MgPtGe (F-43m) | r²SCAN | calculated band gap Eg 0.00 eV